Simulation summary

[VF5(H2O)]²⁻(aq) + F⁻(aq) ⇌ [VF6]³⁻(aq) + H2O by r²SCAN-D4/SMD//B3LYP-D4 with no outer waters (remark: the same calculation in ωB97M-V/SMD missed its lab check; the method's mean absolute error on like measurements is 8.8 log units) -> log10 of the association constant at 25 °C 5.7
the aqueous equilibrium [In(H2O)6]³⁺ + NCS⁻ ⇌ [In(NCS)(H2O)5]²⁺ + H2O, ligand, in any protonation state: thiocyanate by ωB97M-V/C-PCM//B3LYP-D4 with no outer waters (remark: the same calculation in ωB97M-V/SMD missed its lab check) -> log10 of the association constant at 25 °C 12.1
[In(H2O)6]³⁺ + H2PO4⁻ ⇌ [In(H2PO4)(H2O)5]²⁺ + H2O in water, ligand, in any protonation state: phosphate by ωB97M-V/SMD//B3LYP-D4 with 12 explicit outer waters (remark: this method missed its lab check; the method's mean absolute error on like measurements is 1.8 log units) -> log10 of the association constant at 25 °C 1.9, standard molar Gibbs energy of reaction at 25 °C -11.0 kJ/mol
substitution of NH3 for H2O in aqueous [Mn(NH3)(H2O)5]²⁺ to form [Mn(NH3)2(H2O)4]²⁺ by r²SCAN-D4/SMD//B3LYP-D4 with 12 explicit outer waters (remark: the same calculation in ωB97M-V/SMD missed its lab check; the method's mean absolute error on like measurements is 1.9 log units) -> log10 of the association constant at 25 °C 1.6
[Cr(H2O)6]³⁺ + HO2⁻ ⇌ [Cr(HO2)(H2O)5]²⁺ + H2O in water, ligand, in any protonation state: peroxide by ωB97M-V/SMD//B3LYP-D4 with no outer waters (remark: this method missed its lab check; the method's mean absolute error on like measurements is 8.1 log units) -> log10 of the association constant at 25 °C 22.7, standard molar Gibbs energy of reaction at 25 °C -129.5 kJ/mol
the aqueous equilibrium [Ce(H2O)8]³⁺ + NO3⁻ ⇌ [Ce(NO3)(H2O)7]²⁺ + H2O, ligand, in any protonation state: nitrate by PBE0-D3(BJ)/SMD//B3LYP-D4 with 12 explicit outer waters (remark: the same calculation in ωB97M-V/SMD missed its lab check; the method's mean absolute error on like measurements is 2.2 log units) -> log10 of the association constant at 25 °C -0.7
the aqueous equilibrium [Fe(H2O)6]³⁺ + CH4N2O ⇌ [Fe(CH4N2O)(H2O)5]³⁺ + H2O, ligand, in any protonation state: urea by ωB97M-V/SMD//B3LYP-D4 with 12 explicit outer waters (remark: this method missed its lab check; the method's mean absolute error on like measurements is 1.8 log units) -> log10 of the association constant at 25 °C 3.2, standard molar Gibbs energy of reaction at 25 °C -18.0 kJ/mol
aqueous equilibrium [YF4(H2O)3]⁻ + F⁻ ⇌ [YF5(H2O)]²⁻ + 2 H2O by ωB97M-V/SMD//B3LYP-D4 with no outer waters (remark: this method missed its lab check; the method's mean absolute error on like measurements is 8.1 log units) -> log10 of the association constant at 25 °C 12.8, standard molar Gibbs energy of reaction at 25 °C -73.1 kJ/mol
substitution of F⁻ for H2O in [CoF2(H2O)4]⁺ to form [CoF3(H2O)3] in aqueous solution by DLPNO-CCSD(T)/CBS//B3LYP-D4 plus ωB97M-V/SMD solvation with no outer waters (remark: the same calculation in ωB97M-V/SMD missed its lab check; the method's mean absolute error on like measurements is 9.5 log units) -> log10 of the association constant at 25 °C 17.1
complexation reaction [In(H2O)6]³⁺ + C2H8N2 = [In(C2H8N2)(H2O)4]³⁺ + 2 H2O in water, ligand, in any protonation state: ethylenediamine by ωB97M-V/SMD//B3LYP-D4 with no outer waters (remark: this method missed its lab check; the method's mean absolute error on like measurements is 8.1 log units) -> log10 of the association constant at 25 °C 16.7, standard molar Gibbs energy of reaction at 25 °C -95.5 kJ/mol
formation of [In(C6H4O2)(H2O)4]⁺ from [In(H2O)6]³⁺ and C6H4O2²⁻ in aqueous solution with release of 2 H2O, ligand, in any protonation state: catecholate by LC-ωPBE-D3(BJ)/SMD//B3LYP-D4 with no outer waters (remark: the same calculation in ωB97M-V/SMD missed its lab check; the method's mean absolute error on like measurements is 8.8 log units) -> log10 of the association constant at 25 °C 39.2
reaction [Co(H2O)6]²⁺ + C3H6NO2⁻ ⇌ [Co(C3H6NO2)(H2O)4]⁺ + 2 H2O in aqueous solution, ligand, in any protonation state: β-alaninate by ωB97M-V/SMD//B3LYP-D4 with no outer waters (remark: this method missed its lab check; the method's mean absolute error on like measurements is 8.1 log units) -> log10 of the association constant at 25 °C 12.7, standard molar Gibbs energy of reaction at 25 °C -72.4 kJ/mol